Calculated properties

DFT-r2SCAN predicts that a Zn atom (neighbours O at 1.91, 1.93, 2.01 and 2.01 Å; nearest metal Zn at 2.77 Å; 2.27 Å from the defect) at interstitial H (charge +1; as a hydroxyl; nearest metals Zn at 2.3 Å, Zn at 2.5 Å, Zn at 2.5 Å, Zn at 2.6 Å and Zn at 2.7 Å) in amorphous gallium zinc oxide with an atomic Ga:Zn ratio of 1:5 (remark: not checked against measurements; a learned potential made the glass; without the cell's charged background, about 0.2 eV higher per unit of positive charge; with the core hole its sign may differ) has an initial-state ΔBE(Zn 1s) vs. the Zn mean in the defect-free film of -0.12 eV and a ΔE_B(Zn 1s, initial state) with respect to the same site in the defect-free cell of 0.49 eV.
DFT-r2SCAN predicts that a Zn atom (bonded to 4 O; 2.88 Å from the defect) at interstitial H (charge -1; as H on metal; nearest metals Zn at 1.6 Å, In at 1.8 Å, Zn at 2.4 Å, Zn at 2.9 Å and Zn at 3.1 Å) in amorphous In-Zn oxide (In:Zn = 1:2) (remark: not checked against measurements; a learned potential made the glass; usually not the lowest form at this charge; without the cell's charged background, about 0.2 eV higher per unit of positive charge; with the core hole its sign may differ) has an initial-state ΔBE(Zn 1s) vs. the Zn mean in the defect-free film of 0.08 eV and a ΔE_B(Zn 1s, initial state) with respect to the same site in the defect-free cell of -0.07 eV.